{"compound": "orthorhombic iridium monosilicide", "space_group": "Pnma", "system": "Br_i diffusion, parallel to [010], the direction of highest diffusivity, in Br2 gas at 1 bar, treated as a dilute solid solution with no compound phases, at equilibrium Br replaces one Si and pushes it off its site", "method": "r2SCAN+rVV10 + harmonic transition-state theory on rescaled r2SCAN geometries and vibrations", "remark": "not checked against measurements; the lowest interstitial has a host atom off its site, which may take a high barrier to reach; the small cell strains the interstitial, raising its energy; the small cell strains the saddle, raising its energy", "log₁₀ of the permeability Φ (atoms m⁻¹ s⁻¹) at 100 °C": -81.4, "log₁₀ of the permeability Φ (atoms m⁻¹ s⁻¹) at 400 °C": -37.4, "log₁₀ of the permeability Φ (atoms m⁻¹ s⁻¹) at 800 °C": -16.9}
{"compound": "hexagonal vanadium disilicide", "space_group": "P6_222", "system": "N_i diffusion, fast-diffusion direction, which lies in the (001) plane, NH3/H2 atmosphere at 1 bar per gas, dilute-limit model excluding compound formation", "method": "r2SCAN+rVV10 + harmonic transition-state theory on rescaled r2SCAN geometries and vibrations", "remark": "not checked against measurements", "log₁₀ of the permeability Φ (atoms m⁻¹ s⁻¹) at 100 °C": -18.9, "log₁₀ of the permeability Φ (atoms m⁻¹ s⁻¹) at 400 °C": -0.2, "log₁₀ of the permeability Φ (atoms m⁻¹ s⁻¹) at 800 °C": 8.8}
{"compound": "tetragonal Ta4N3", "space_group": "I4/mmm", "system": "C_i diffusion, kick-out of N by C, fastest direction within the (001) plane, 1 bar each of CH4 and H2, dilute limit, no compound formation", "method": "RPBE + harmonic transition-state theory on rescaled r2SCAN geometries and vibrations", "remark": "not checked against measurements; a lower path may have been missed", "log₁₀ of the permeability Φ (atoms m⁻¹ s⁻¹) at 100 °C": -36.4}
{"compound": "trigonal ditantalum nitride", "space_group": "P-31m", "system": "P_i diffusion, ground state P_N with the N atom pushed out, fast direction lying in (001), p(PH3) = p(H2) = 1 bar, infinite dilution, compound formation suppressed", "method": "RPBE + harmonic transition-state theory on rescaled r2SCAN geometries and vibrations", "remark": "not checked against measurements; the lowest interstitial has a host atom off its site, which may take a high barrier to reach; in the undisturbed crystal it would dissolve less, bind to vacancies more strongly and perhaps move faster; one saddle of the network is mostly a move of host atoms, with an assumed prefactor; reaching this path from the most stable site may cost more", "log₁₀ of the permeability Φ (atoms m⁻¹ s⁻¹) at 100 °C": -43.9, "log₁₀ of the permeability Φ (atoms m⁻¹ s⁻¹) at 400 °C": -14.3, "log₁₀ of the permeability Φ (atoms m⁻¹ s⁻¹) at 800 °C": -0.4}
{"compound": "orthorhombic nickel monosilicide", "space_group": "Pnma", "system": "O_i diffusion, along the [010] axis of most rapid transport, exposed to H2O and H2 at 1 bar each, treated as a dilute solid solution with no compound precipitation", "method": "RPBE + harmonic transition-state theory on rescaled r2SCAN geometries and vibrations", "remark": "not checked against measurements", "log₁₀ of the permeability Φ (atoms m⁻¹ s⁻¹) at 100 °C": -20.2, "log₁₀ of the permeability Φ (atoms m⁻¹ s⁻¹) at 400 °C": -2.2, "log₁₀ of the permeability Φ (atoms m⁻¹ s⁻¹) at 800 °C": 6.2}
{"compound": "tetragonal tungsten disilicide", "space_group": "I4/mmm", "system": "P_i diffusion, migration through the Si site with P kicking out its occupant, in the [001] direction of maximum diffusivity, 1 bar P2 atmosphere, extrapolated from infinite dilution without compound formation", "method": "RPBE + harmonic transition-state theory on rescaled r2SCAN geometries and vibrations", "remark": "not checked against measurements; reaching this path from the most stable site may cost more", "log₁₀ of the permeability Φ (atoms m⁻¹ s⁻¹) at 100 °C": -70.8, "log₁₀ of the permeability Φ (atoms m⁻¹ s⁻¹) at 400 °C": -31.1, "log₁₀ of the permeability Φ (atoms m⁻¹ s⁻¹) at 800 °C": -12.6}
{"compound": "tetragonal dititanium nitride", "space_group": "P4_2/mnm", "system": "S_i diffusion, S on the N site with that atom kicked out in the ground state, along the fastest diffusion direction, [001], H2S and H2 at 1 bar each, assuming a dilute solution and no compound formation", "method": "PBEsol + harmonic transition-state theory on rescaled r2SCAN geometries and vibrations", "remark": "not checked against measurements; the lowest interstitial has a host atom off its site, which may take a high barrier to reach; in the undisturbed crystal it would dissolve less, bind to vacancies more strongly and perhaps move faster; one saddle of the network is mostly a move of host atoms, with an assumed prefactor; reaching this path from the most stable site may cost more; beyond the dilute limit, so only a formal value", "log₁₀ of the permeability Φ (atoms m⁻¹ s⁻¹) at 100 °C": 11.7}
{"compound": "MoP", "space_group": "P-6m2", "system": "Cl migration by the interstitial mechanism, on the way Cl takes a site of P and pushes that atom out, in the fastest direction, along [001], under 1 bar of Cl2, as if the solution stayed dilute and no compound formed", "method": "r2SCAN + harmonic transition-state theory", "remark": "not checked against measurements; the small cell strains the saddle, raising its energy; one saddle of the network is mostly a move of host atoms, with an assumed prefactor; reaching this path from the most stable site may cost more", "log₁₀ of the permeability Φ (atoms m⁻¹ s⁻¹) at 100 °C": -105.3, "log₁₀ of the permeability Φ (atoms m⁻¹ s⁻¹) at 400 °C": -50.4, "log₁₀ of the permeability Φ (atoms m⁻¹ s⁻¹) at 800 °C": -24.9}
{"compound": "orthorhombic zirconium disilicide", "space_group": "Cmcm", "system": "B_i diffusion, B on the Si site with that atom kicked out in the ground state, along the fastest diffusion direction, [100], B2H6 and H2 at 1 bar each, assuming a dilute solution and no compound formation", "method": "PBEsol + harmonic transition-state theory on rescaled r2SCAN geometries and vibrations", "remark": "not checked against measurements; one saddle of the network is mostly a move of host atoms, with an assumed prefactor; an unconverged hop may be higher", "log₁₀ of the permeability Φ (atoms m⁻¹ s⁻¹) at 100 °C": -16.6, "log₁₀ of the permeability Φ (atoms m⁻¹ s⁻¹) at 400 °C": 3.0, "log₁₀ of the permeability Φ (atoms m⁻¹ s⁻¹) at 800 °C": 12.3}
{"compound": "TaC", "space_group": "Fm-3m", "system": "Ar migration by the interstitial mechanism, at rest Ar takes a site of C and pushes that atom out, under 1 bar of Ar, as if the solution stayed dilute and no compound formed", "method": "r2SCAN + harmonic transition-state theory", "remark": "not checked against measurements; the small cell strains the interstitial, raising its energy; the small cell strains the saddle, raising its energy; a lower path may have been missed", "log₁₀ of the permeability Φ (atoms m⁻¹ s⁻¹) at 100 °C": -224.5, "log₁₀ of the permeability Φ (atoms m⁻¹ s⁻¹) at 400 °C": -117.7, "log₁₀ of the permeability Φ (atoms m⁻¹ s⁻¹) at 800 °C": -68.1}
{"compound": "trigonal tantalum hemicarbide", "space_group": "P-3m1", "system": "Cl_i diffusion, stable site: Cl in place of C, C pushed out, fastest path inside the (001) plane, 1 bar partial pressure of Cl2, dilute, no compound forming", "method": "RPBE + harmonic transition-state theory on rescaled r2SCAN geometries and vibrations", "remark": "not checked against measurements; the lowest interstitial has a host atom off its site, which may take a high barrier to reach; in the undisturbed crystal it would dissolve less, bind to vacancies more strongly and perhaps move faster; one saddle of the network is mostly a move of host atoms, with an assumed prefactor; one hop wasn't confirmed by a DFT saddle, so a barrier may be higher; reaching this path from the most stable site may cost more", "log₁₀ of the permeability Φ (atoms m⁻¹ s⁻¹) at 100 °C": -78.3, "log₁₀ of the permeability Φ (atoms m⁻¹ s⁻¹) at 400 °C": -35.8, "log₁₀ of the permeability Φ (atoms m⁻¹ s⁻¹) at 800 °C": -16.1}
{"compound": "Pt", "space_group": "Fm-3m", "system": "S migration by the interstitial mechanism, under 1 bar of S2, as if the solution stayed dilute and no compound formed", "method": "r2SCAN+rVV10 + harmonic transition-state theory on rescaled r2SCAN geometries and vibrations", "remark": "not checked against measurements; run without spin, though r2SCAN would give the crystal moments; the small cell strains the interstitial, raising its energy; the small cell strains the saddle, raising its energy", "log₁₀ of the permeability Φ (atoms m⁻¹ s⁻¹) at 100 °C": -20.5, "log₁₀ of the permeability Φ (atoms m⁻¹ s⁻¹) at 400 °C": -3.6, "log₁₀ of the permeability Φ (atoms m⁻¹ s⁻¹) at 800 °C": 4.3}
{"compound": "Ta", "space_group": "Im-3m", "system": "Ar migration by the interstitial mechanism, under 1 bar of Ar, as if the solution stayed dilute and no compound formed", "method": "RPBE + harmonic transition-state theory on rescaled r2SCAN geometries and vibrations", "remark": "not checked against measurements", "log₁₀ of the permeability Φ (atoms m⁻¹ s⁻¹) at 100 °C": -115.6, "log₁₀ of the permeability Φ (atoms m⁻¹ s⁻¹) at 400 °C": -57.3, "log₁₀ of the permeability Φ (atoms m⁻¹ s⁻¹) at 800 °C": -30.3}
{"compound": "orthorhombic molybdenum mononitride", "space_group": "Pnma", "system": "Cl_i diffusion, Cl on the N site with that atom kicked out in the ground state, along the fastest diffusion direction, [010], HCl and H2 at 1 bar each, assuming a dilute solution and no compound formation", "method": "PBEsol + harmonic transition-state theory on rescaled r2SCAN geometries and vibrations", "remark": "not checked against measurements; the defect's cell may have distorted, which slightly raises its energy; the small cell strains the interstitial, raising its energy; the small cell strains the saddle, raising its energy; an unconverged hop may be higher; a lower path may have been missed", "log₁₀ of the permeability Φ (atoms m⁻¹ s⁻¹) at 100 °C": -145.3, "log₁₀ of the permeability Φ (atoms m⁻¹ s⁻¹) at 400 °C": -73.1, "log₁₀ of the permeability Φ (atoms m⁻¹ s⁻¹) at 800 °C": -39.5}
{"compound": "TiSi2", "space_group": "Cmcm", "system": "B migration by the interstitial mechanism, on the way B takes a site of Si and pushes that atom out, in the fastest direction, along [001], under 1 bar each of B2H6 and H2, as if the solution stayed dilute and no compound formed", "method": "r2SCAN+rVV10 + harmonic transition-state theory on rescaled r2SCAN geometries and vibrations", "remark": "not checked against measurements; one hop wasn't confirmed by a DFT saddle, so a barrier may be higher; reaching this path from the most stable site may cost more", "log₁₀ of the permeability Φ (atoms m⁻¹ s⁻¹) at 100 °C": -20.7, "log₁₀ of the permeability Φ (atoms m⁻¹ s⁻¹) at 400 °C": 0.7, "log₁₀ of the permeability Φ (atoms m⁻¹ s⁻¹) at 800 °C": 10.7}
{"compound": "cubic ScAl", "space_group": "Pm-3m", "system": "S_i diffusion, P_H2S = P_H2 = 1 bar, hypothetical dilute solution with compound formation suppressed", "method": "RPBE + harmonic transition-state theory on rescaled r2SCAN geometries and vibrations", "remark": "not checked against measurements; the whole cell distorts at a saddle, so it may depend much on the cell's size", "log₁₀ of the permeability Φ (atoms m⁻¹ s⁻¹) at 100 °C": 6.1, "log₁₀ of the permeability Φ (atoms m⁻¹ s⁻¹) at 400 °C": 12.3, "log₁₀ of the permeability Φ (atoms m⁻¹ s⁻¹) at 800 °C": 15.3}
{"compound": "ZrN", "space_group": "Fm-3m", "system": "O migration by the interstitial mechanism, under 1 bar of O2, as if the solution stayed dilute and no compound formed", "method": "r2SCAN+rVV10 + harmonic transition-state theory on rescaled r2SCAN geometries and vibrations", "remark": "not checked against measurements; beyond the dilute limit, so only a formal value", "log₁₀ of the permeability Φ (atoms m⁻¹ s⁻¹) at 100 °C": -2.7, "log₁₀ of the permeability Φ (atoms m⁻¹ s⁻¹) at 400 °C": 6.6, "log₁₀ of the permeability Φ (atoms m⁻¹ s⁻¹) at 800 °C": 10.9}
{"compound": "cubic vanadium", "space_group": "Im-3m", "system": "Cl_i diffusion, P_HCl = P_H2 = 1 bar, hypothetical dilute solution with compound formation suppressed", "method": "RPBE + harmonic transition-state theory on rescaled r2SCAN geometries and vibrations", "remark": "not checked against measurements; run without spin, though r2SCAN would give the crystal moments", "log₁₀ of the permeability Φ (atoms m⁻¹ s⁻¹) at 100 °C": -24.0, "log₁₀ of the permeability Φ (atoms m⁻¹ s⁻¹) at 400 °C": -5.7, "log₁₀ of the permeability Φ (atoms m⁻¹ s⁻¹) at 800 °C": 2.8}
{"compound": "trigonal ditungsten carbide", "space_group": "P-31m", "system": "F_i diffusion, along the fastest axis, which lies in the (001) plane, F2 pressure of 1 bar, dilute-solution approximation, ignoring compound phases", "method": "r2SCAN+rVV10 + harmonic transition-state theory on rescaled r2SCAN geometries and vibrations", "remark": "not checked against measurements; reaching this path from the most stable site may cost more", "log₁₀ of the permeability Φ (atoms m⁻¹ s⁻¹) at 100 °C": 1.8, "log₁₀ of the permeability Φ (atoms m⁻¹ s⁻¹) at 400 °C": 9.0, "log₁₀ of the permeability Φ (atoms m⁻¹ s⁻¹) at 800 °C": 12.4}
{"compound": "Ru2Al3", "space_group": "I4/mmm", "system": "Ar migration by the interstitial mechanism, in the fastest direction, within the (001) plane, under 1 bar of Ar, as if the solution stayed dilute and no compound formed", "method": "RPBE + harmonic transition-state theory on rescaled r2SCAN geometries and vibrations", "remark": "not checked against measurements; the small cell strains the interstitial, raising its energy; the small cell strains the saddle, raising its energy; a lower path may have been missed", "log₁₀ of the permeability Φ (atoms m⁻¹ s⁻¹) at 100 °C": -141.1, "log₁₀ of the permeability Φ (atoms m⁻¹ s⁻¹) at 400 °C": -71.6, "log₁₀ of the permeability Φ (atoms m⁻¹ s⁻¹) at 800 °C": -39.4}
{"compound": "cubic trimolybdenum silicide", "space_group": "Pm-3n", "system": "Br_i diffusion, P_HBr = P_H2 = 1 bar, hypothetical dilute solution with compound formation suppressed", "method": "PBEsol + harmonic transition-state theory on rescaled r2SCAN geometries and vibrations", "remark": "not checked against measurements; the small cell strains the interstitial, raising its energy; the small cell strains the saddle, raising its energy", "log₁₀ of the permeability Φ (atoms m⁻¹ s⁻¹) at 100 °C": -120.1, "log₁₀ of the permeability Φ (atoms m⁻¹ s⁻¹) at 400 °C": -59.2, "log₁₀ of the permeability Φ (atoms m⁻¹ s⁻¹) at 800 °C": -30.9}
{"compound": "cubic cobalt monosilicide", "space_group": "P2_13", "system": "P_i diffusion, P replacing Si at rest, the Si atom kicked out, gas reference PH3 and H2 at 1 bar each, dilute, no compounds formed", "method": "r2SCAN+rVV10 + harmonic transition-state theory on rescaled r2SCAN geometries and vibrations", "remark": "not checked against measurements; one hop wasn't confirmed by a DFT saddle, so a barrier may be higher; reaching this path from the most stable site may cost more", "log₁₀ of the permeability Φ (atoms m⁻¹ s⁻¹) at 100 °C": -66.2, "log₁₀ of the permeability Φ (atoms m⁻¹ s⁻¹) at 400 °C": -26.6, "log₁₀ of the permeability Φ (atoms m⁻¹ s⁻¹) at 800 °C": -8.1}
{"compound": "hexagonal tantalum nitride", "space_group": "P-6m2", "system": "Cl_i diffusion, Cl on the N site with that atom kicked out in the ground state, along the fastest diffusion direction, [001], HCl and H2 at 1 bar each, assuming a dilute solution and no compound formation", "method": "r2SCAN + harmonic transition-state theory", "remark": "not checked against measurements; the small cell strains the interstitial, raising its energy; the small cell strains the saddle, raising its energy; a lower path may have been missed; reaching this path from the most stable site may cost more", "log₁₀ of the permeability Φ (atoms m⁻¹ s⁻¹) at 100 °C": -175.8, "log₁₀ of the permeability Φ (atoms m⁻¹ s⁻¹) at 400 °C": -89.9, "log₁₀ of the permeability Φ (atoms m⁻¹ s⁻¹) at 800 °C": -50.0}
{"compound": "cubic trinickel silicide", "space_group": "Pm-3m", "system": "Cl_i diffusion, P_HCl = P_H2 = 1 bar, hypothetical dilute solution with compound formation suppressed", "method": "PBEsol + harmonic transition-state theory on rescaled r2SCAN geometries and vibrations", "remark": "not checked against measurements; the small cell strains the interstitial, raising its energy; the small cell strains the saddle, raising its energy; reaching this path from the most stable site may cost more", "log₁₀ of the permeability Φ (atoms m⁻¹ s⁻¹) at 100 °C": -81.1, "log₁₀ of the permeability Φ (atoms m⁻¹ s⁻¹) at 400 °C": -37.3, "log₁₀ of the permeability Φ (atoms m⁻¹ s⁻¹) at 800 °C": -16.9}